Simulation summary

Ni$_{12}$Al$_3$Ge in P4/mmm by r2SCAN meta-GGA => principal component of the electric field gradient at the germanium site 0.84 ×10²¹ V/m², Ge quadrupolar asymmetry parameter η$_Q$ 0.00, unsigned quadrupole coupling constant (QCC) of Ge 4.00 MHz, highest NQR transition frequency for Ge 0.667 MHz
Ti$_2$FePt in P4/mmm by r2SCAN meta-GGA => principal component of the electric field gradient at the titanium site 0.06 ×10²¹ V/m², Ti quadrupolar asymmetry parameter η$_Q$ 0.00, unsigned quadrupole coupling constant (QCC) of Ti 0.330 MHz, highest NQR transition frequency for Ti 0.071 MHz, principal component of the electric field gradient at the iron site 1.99 ×10²¹ V/m², Fe quadrupolar asymmetry parameter η$_Q$ 0.00
TlAgOsCl6 in C2 by r2SCAN+rVV10 => Bader volume averaged over Tl sites 31.4 Å^3, Bader volume averaged over Ag sites 21.2 Å^3, Bader volume averaged over Os sites 13.8 Å^3, Bader volume averaged over Cl sites 28.5 Å^3
TlYCl$_4$ in C2/c by r2SCAN+rVV10 => principal component of the electric field gradient at the thallium site -5.76 ×10²¹ V/m², Tl quadrupolar asymmetry parameter η$_Q$ 0.18, principal component of the electric field gradient at the yttrium site 4.04 ×10²¹ V/m², Y quadrupolar asymmetry parameter η$_Q$ 0.59
C$_3$H$_4$N$_2$OS in P2$_1$/c by r2SCAN+rVV10 => average C Bader charge 0.82 e, average H Bader charge 0.31 e, average O Bader charge -1.25 e, average N Bader charge -1.33 e, average S Bader charge 0.20 e
Ta2GeC in P63/mmc by r2SCAN meta-GGA => unscreened Drude plasma frequency ħω_p 4.72 eV, lowest of the three principal unscreened plasma energies 4.55 eV, lowest plasmon energy ħω_pl 21.61 eV, −ε′/ε″ (633 nm) 0.07, solar absorptance α$_s$ (opaque) 43 %, daylight transmittance of a 10 nm film 24 %
BaPtCuZn in R3m by r2SCAN meta-GGA => Bader volume averaged over Ba sites 29.2 Å^3, Bader volume averaged over Pt sites 27.4 Å^3, Bader volume averaged over Cu sites 18.3 Å^3, Bader volume averaged over Zn sites 17.2 Å^3
C$_{18}$H$_{32}$Cl$_2$N$_2$O$_4$ in P$\bar{1}$ by r2SCAN+rVV10 => elastic modulus c$_{11}$ 18.9 GPa, elastic modulus c$_{12}$ 11.3 GPa, elastic modulus c$_{13}$ 7.8 GPa, elastic modulus c$_{22}$ 20.6 GPa, elastic modulus c$_{23}$ 10.0 GPa, elastic modulus c$_{33}$ 21.9 GPa